First-principles data

HfNb₂Mo₃ (space group Amm2), cell parameters taken from TiNb₂Mo₃ / DFT-r2SCAN / mean distance to the nearest neighbour 2.693 Å / mean distance from the Hf site to its 14 nearest neighbours 2.987 Å
NaLaAuBi (space group F4̄3m) / SCAN / volume 27.2 Å³ per atom